First-principles data

compound & symmetry & case & theory & remark & ¹⁴N quadrupole coupling constant e²qQ/h [MHz] & EFG asymmetry parameter η \\
\hline
BN (boron nitride) & F$\bar{4}$3m & (C$_{\mathrm{B}}$ + S$_{\mathrm{N}}$) complex, charge +1, spin 1/2, about C3v symmetry, nucleus: N with 4 B at 1.53 to 1.58 Å, 4.39 Å from the atom with the most spin, mean of 3 alike & HSE06 hybrid DFT & the sign means little, as η is near 1 & 0.42 & 0.90 \\